chalcopyrite CuBSe2 [I-42d] / HSE06 / V/N 17.0 A^3/atom
NbIr(201) surface [P4/mmm, no. 123] / r2SCAN+rVV10 / surface formation energy 3.11 J/m2
Sc3Rh4Zn [R-3m] / r2SCAN / calculated energy band gap 0.00 eV
TiW17Se36 [P-6m2, no. 187] / r2SCAN+rVV10 / density ρ 8.95 g/cm^3 / energy above the convex hull of competing phases 21 meV/atom / cohesive energy of the solid 5.17 eV per atom / density of states at the Fermi level 0.15 per eV per atom
BaCrTeO6 [C2, no. 5] / r2SCAN+U / max. atomic moment 1.69 μ_B / saturation magnetisation μ_0M_s 0.00 T / min(E_non-FM) − EFM -2 meV per magnetic atom
Li2BaGeS4 [I-42m] / r2SCAN / lowest formation energy of an AB + BA antisite defect pair 1.83 eV
Ba2Mg15Al2(001) surface [C2/m, no. 12], alternative termination / r2SCAN+rVV10 / workfunction 3.32 eV
Nd2MgNi2(211) surface [P4/mbm, no. 127], ISPIN = 1 / r2SCAN / surface formation energy 1.07 J/m2
LaAsOS2 [P4/nmm] / rev-vdW-DF2 / V/N 20.1 A^3/atom
Co4B3 [C2/c, no. 15] / r2SCAN / V/N 8.2 A^3/atom
Mo3B2(110) surface [P4/mbm, no. 127] / r2SCAN / surface formation energy 3.20 J/m2
Cu5In [P-62m, no. 189] / r2SCAN / enthalpy of formation 0.01 eV per atom
Ga2GeSe [I-42d, no. 122] / a learned potential, harmonic, on a structure that the potential relaxed and DFT didn't / lowest Γ-point optical phonon frequency from a machine-learned potential (negative if imaginary) 67 cm^-1 / ω_max(Γ) (MLIP, no LO-TO splitting) 303 cm^-1 / minimum phonon frequency over cell-doubling q-points with a machine-learned interatomic potential (negative values denote imaginary frequencies) 52 cm^-1 / frequency of the most unstable phonon mode with a machine-learned interatomic potential (negative, or 0 if all modes are stable) 0 cm^-1 / highest phonon wavenumber calculated with a machine-learning force field 310 cm^-1 / average phonon frequency from a machine-learning interatomic potential 167 cm^-1
AcAs5(100) surface [P2_1/m, no. 11] / PET-MAD, on structures that it relaxed and DFT didn't (remark: on (100), C next to Ac, H to Ac and As) / energy barrier for dissociating gaseous CH4 on the surface from a machine learning force field (MLFF), with structures optimised by the same model 1.327 eV / ΔE‡(CH4* dissociation, MLIP//MLIP) 1.78 eV / ETS for CH4 dissociation (relaxed and evaluated with an ML potential) 1.33 eV / MLIP energy of adjacent coadsorbed CH4 fragments (MLIP-relaxed structures) 1.20 eV
BiCuTe2 [Pnma, no. 62] / r2SCAN / optical dielectric constant calculated with r2SCAN 19.53
AgMgInTe3 [C222_1, no. 20] / r2SCAN+rVV10 / enthalpy of formation -0.55 eV per atom